Simulation summary

V_O + 2 F near the a-Al2O3/a-InGaZn4O7 interface, 0.1 Å into the a-Al2O3 from interface 1 / HSE06 hybrid DFT (remark: one site in one model; shallow levels aren't counted) / thermodynamically stable charge state for all Fermi levels in the gap of amorphous InGaZn4O7: 0.00 e
V_O with added H near the a-HfO2/a-InGaZn4O7 interface, 5.4 Å into the a-HfO2 from interface 1 / TASK (remark: one site in one model; shallow levels aren't counted; the passivant doesn't stay bonded at the defect; the defect moves or rebonds away from this site) / thermodynamically stable charge state for all Fermi levels in the gap of amorphous InGaZn4O7: 3 e